Computed values

Compound, Symmetry, Theory, Net moment [μB/atom]
monoclinic Sc6Se2S3, #12, r²SCAN, 0.00
tetragonal Ta5Se2 (tantalum selenide), #139, r²SCAN+D4, 0.00
ScTi4N6, Cmcm, r²SCAN, 0.00
hexagonal ThRu3Si2 (thorium ruthenium silicide), #191, r²SCAN, 0.00
monoclinic AgMgInSe3 (silver magnesium indium selenide), #8, r²SCAN+rVV10, 0.00
monoclinic Tl2F3 (thallium fluoride), #12, r²SCAN, 0.00
Ba2GeO4, Pnma, r²SCAN, 0.00
orthorhombic In2TeS2, #36, r²SCAN+rVV10, 0.00